Computed values

Crystal  System  Method  Remark  Result
LaF3 (0001)  ligand transfer F* + Hacac → acac* + HF, which hands acac to a top La atom (originally bonded to 9 F), 1.33 nm^2 surface supercell  HSE06-D3(BJ)//r2SCAN+rVV10  r2SCAN+rVV10 missed its lab check on barriers; a higher saddle may lie on the way; a lower path may exist; other bonds change too  intrinsic activation energy (relative to the adsorbed reactant) 0.93 eV; E_TS − E_separated reactants -0.35 eV; energy barrier of the back reaction from the adsorbed products 0.20 eV
rutile cell of 16 TiO2 formula units with 1 O replaced with N and 1 H inserted interstitially  space group Cm, lowest-energy configuration sampled, fully relaxed at zero pressure  r2SCAN+rVV10  not checked against measurements; the rutile cell can't hold a distortion that may lower it  avg. bond distance for H 1.027 Å; minimum H bond distance d_min 1.027 Å; CN_eff(H) 1